DFT (PBEsol) gives the band of the Si-Cl stretch of Cl bonded to Si (mixed with the motion of the slab's own bonds; rock of SiH3 bonded to Si; one mode per cell) at the reacting site after the step SiH3Cl(g) → SiH3* + Cl* (at the two atoms of one dimer (bare Si and bare Si)) on Si(001)-(2×1):H surface (termination intact outside the sites involved) (2.4 nm² surface cell) (remark: the product may have lower forms) a harmonic vibrational frequency of 481 cm⁻¹.

rev-vdW-DF2 gives the band of the symmetric Ru-N stretch of NH2 bonded to two Ru (one mode per cell) at the reacting site after the step NH3 → NH2* + H* (NH3 dissociates at a bond to H) on bare Ru(0001) (1.0 nm² cell) (remark: such values missed their lab check in r2SCAN+rVV10; the product may have lower forms) a harmonic vibrational frequency of 506 cm⁻¹.

r2SCAN+rVV10 gives the band of the Mo-N stretch of NH bonded to two Hf and Mo (mixed with the skeletal bend at Hf bonded to N and five O; one mode per cell) at the reacting site after the step N-H* + MoO2Cl2 → N-MoO2Cl* + HCl on aminated monoclinic-phase HfO₂(001) surface with 3.8 nm⁻² bridging NH₂ plus 3.8 nm⁻² bridging OH (1.1 nm² surface cell) (remark: such values missed their lab check in r2SCAN+rVV10; the product may have lower forms) a harmonic vibrational frequency of 664 cm⁻¹.

DFT (PBEsol) gives the band of the symmetric N-H stretch of weakly hydrogen-bonded NH2 bonded to Hf and Si (one mode per cell) at the reacting site before the step N-HfCl2(NH2)* + NH3 → N-HfCl(NH2)2* + HCl (earlier: HfCl4 binds at N-H and loses Cl as HCl, then NH3 replaces the grafted group's Cl with NH2, releasing HCl) on NH₂/NH-terminated β-Si₃N₄(0001) (6.0 NH₂ nm⁻², 6.0 NH nm⁻²) (1.5 nm² surface cell) (remark: such values missed their lab check in r2SCAN+rVV10) a harmonic vibrational frequency of 3380 cm⁻¹.

rev-vdW-DF2 predicts that the band of the rock of CH3 bonded to Sn (the higher in wavenumber of 2 such; 3 modes per cell) at the reacting site before the step O-SnMe3* + H2O → O-SnMe2(OH)* + CH4 (earlier: SnMe4 binds at O-H and loses Me as CH4) on amorphous InGaZnO4 with 6.9 OH per nm² (1.2 nm² cell) (remark: such values missed their lab check in r2SCAN+rVV10; one small patch, and a learned potential made the glass) has an intensity-weighted average harmonic wavenumber of 774 cm⁻¹.

r2SCAN+rVV10 predicts that the band of the Si-O stretch of OH bonded to Si (the higher in wavenumber of 2 such; one mode per cell) at the reacting site before the step O-H* + O-HfCl3* → (O)2HfCl2* + HCl (earlier: HfCl4 binds at O-H and loses Cl as HCl) on a-SiO₂ terminated by OH at an areal density of 4.1 nm⁻² (1.5 nm² surface cell) (remark: such values missed their lab check in r2SCAN+rVV10; one small patch, and a learned potential made the glass) has a harmonic vibrational frequency of 1052 cm⁻¹ and a harmonic frequency ω of the deuterated analog (D for H) of 1019 cm⁻¹.

DFT (r2SCAN) gives a phosphorus-on-nitrogen substitution paired with a manganese-on-gallium substitution in gallium nitride (charge +2, C3v symmetry, local vibrational mode: the 2nd highest of 2, 2-fold degenerate, in a phonon gap) (remark: its lab check passed, but had no case like this) a harmonic frequency of 420 cm⁻¹.

hybrid DFT (HSE06) gives P on Se's site next to a vacancy of W in 2H-WSe2 (space group P63/mmc) (2H polytype, at the measured lattice, charge -1, Cs symmetry, local vibrational mode: the highest of 2) (remark: the ground state's spin is unsure) a harmonic frequency of 419 cm⁻¹.